First-principles data

a-InGaO (In:Ga = 1:1), H atom (neighbours In at 2.21 Å (which has 5 O); nearest O at 2.60 and 2.63 Å; H at 0.843 Å) at an O vacancy holding two H (charge +1; as H2; the missing O was bonded to 3 Ga; nearest metals Ga at 1.8 Å, Ga at 2.2 Å, Ga at 2.3 Å, Ga at 3.3 Å and In at 3.4 Å)
functional: r2SCAN
remark: a learned potential made the glass; it may ionize in a larger cell; this form is never the stable one in HSE06
l = 0 component of the spin population in the atom's PAW augmentation sphere: 0.043 electrons

low-density amorphous structure of InGaZnO₄ at 5.24 grams per cubic centimetre, O atom (neighbours Ga at 1.84 Å (which has 3 O), Ga at 1.88 Å (4 O), Zn at 2.06 Å (4 O); 2.85 Å from the defect) at an O vacancy (charge +1; the missing O was bonded to 1 Ga and 2 Zn; nearest metals Ga at 1.8 Å, Zn at 2.0 Å, Zn at 2.2 Å, Zn at 3.0 Å and Ga at 3.6 Å)
functional: r2SCAN
remark: a learned potential made the glass; this form is never the stable one in HSE06
l = 0 component of the spin population in the atom's PAW augmentation sphere: 0.006 electrons
p spin population ρ_p inside the atom's PAW sphere: 0.031 electrons